compound & case & method & remark & result \\
\hline
Ge(100)-(2×1):OH,H with one OH and one H per dimer and the OH groups aligned along one side of the row & reaction O-H* + Sn(NMe2)4 → O-Sn(NMe2)3* + HNMe2 (first ligand exchange), A = 1.28 nm² per surface cell & r2SCAN+rVV10 & - & d(Sn-O) of the new bond, product 1.96 Å \\
hydroxylated bixbyite In$_2$O$_3$(111) with 3.4 bridging OH/nm² & reaction O-H* + SnBr4 → O-SnBr3* + HBr (first ligand exchange), A = 1.78 nm² per surface cell & r2SCAN+rVV10 & - & d(Sn-O) of the new bond, product 1.94 Å \\
hydroxylated wurtzite ZnO(0001), with 5.6 bridging OH per nm² & reaction O-SnMe(NMe2)2* + H2O → O-SnMe(NMe2)(OH)* + HNMe2 (co-reactant's ligand exchange; following O-H* + SnMe(NMe2)3 → O-SnMe(NMe2)2* + HNMe2; the grafted Sn is bonded to one O and one OH of the surface), 1.08 nm² cell & r2SCAN+rVV10 & the polar slab has an unscreened field; the reference surface relaxed to a lower form; the surface rearranged as it relaxed & d(Sn-O) of the new bond, product 2.12 Å; d(H-O) of the new bond, product 0.98 Å \\